Simulation summary

compound, system, theory, net spin moment [μB per atom]
hexagonal gadolinium sesquioxide, -1.2% biaxial strain in the (10-10) plane, HISS, 2.80